First-principles data

[r²SCAN] AgPdO₃ (#65), neutral Ag antisite on the Pd site, supercell of 30 atoms: mean outward shift of the defect site's first shell of neighbours = 0.137 Å, largest shift of a host atom = 0.227 Å
[r²SCAN] AlTi₃CN (#164), neutral Ti antisite on the Al site, supercell of 48 atoms: mean outward shift of the defect site's first shell of neighbours = 0.013 Å, largest shift of a host atom = 0.043 Å
[r²SCAN] GaAu₂Mn (#47), neutral Au-site vacancy (site 2 of 2), supercell of 32 atoms: mean outward shift of the defect site's first shell of neighbours = -0.068 Å, largest shift of a host atom = 0.309 Å
[r²SCAN] ZrGe₅N₈ (#82), neutral Ge-site vacancy (site 1 of 2), supercell of 28 atoms: mean outward shift of the defect site's first shell of neighbours = 0.105 Å, largest shift of a host atom = 0.424 Å
[r²SCAN] WNb₁₁ (#71), neutral Nb-site vacancy (site 4 of 5), supercell of 36 atoms: mean outward shift of the defect site's first shell of neighbours = -0.112 Å, largest shift of a host atom = 0.144 Å
[r²SCAN] Ag2In2GeO6 (C2/m), neutral In vacancy, 33-atom cell: mean outward shift of the defect site's first shell of neighbours = 0.214 Å, largest shift of a host atom = 0.269 Å
[r²SCAN] Bi₂Ni₄Zr₃Sb₂ (#42), neutral Zr-site vacancy (site 1 of 2), supercell of 33 atoms: mean outward shift of the defect site's first shell of neighbours = 0.025 Å, largest shift of a host atom = 0.103 Å
[GGA-PBEsol] Ga₆Fe₆Mn (#71), neutral Ga-site vacancy (6-fold site), supercell of 26 atoms: mean outward shift of the defect site's first shell of neighbours = -0.022 Å, largest shift of a host atom = 1.253 Å
[r²SCAN] VRu2Zn (Fm-3m), neutral Ru-on-Zn antisite, 32-atom cell: mean outward shift of the defect site's first shell of neighbours = -0.014 Å, largest shift of a host atom = 0.055 Å
[HSE] Al₃Ga₂In₂Sb₇ (#44), neutral Ga antisite on the In site, supercell of 28 atoms: mean outward shift of the defect site's first shell of neighbours = -0.128 Å, largest shift of a host atom = 0.140 Å
[r²SCAN] Zn₃Hg₂CdTe₆ (#8), neutral Hg-site vacancy (site 2 of 2), supercell of 36 atoms: mean outward shift of the defect site's first shell of neighbours = -0.254 Å, largest shift of a host atom = 0.283 Å
[r²SCAN] Al₆PAs₃Sb₂ (#156), neutral Sb-site vacancy (site 1 of 2), supercell of 48 atoms: mean outward shift of the defect site's first shell of neighbours = -0.144 Å, largest shift of a host atom = 0.609 Å
[r²SCAN] K4NaAt5 (R-3m), neutral K vacancy (site 2 of 2), 30-atom cell: mean outward shift of the defect site's first shell of neighbours = 0.041 Å, largest shift of a host atom = 0.115 Å
[r²SCAN] KGeF2Cl (P21/m), neutral F vacancy, 40-atom cell: mean outward shift of the defect site's first shell of neighbours = 0.322 Å, largest shift of a host atom = 0.642 Å
[r²SCAN+D3(BJ)] ZrIBr₂ (#38), neutral Zr antisite on the I site, supercell of 32 atoms: mean outward shift of the defect site's first shell of neighbours = -0.081 Å, largest shift of a host atom = 1.402 Å
[r²SCAN] ordered Mg₀.₅Zn₀.₅O (#113), neutral Mg-site vacancy (site 2 of 2), supercell of 32 atoms: mean outward shift of the defect site's first shell of neighbours = 0.352 Å, largest shift of a host atom = 0.356 Å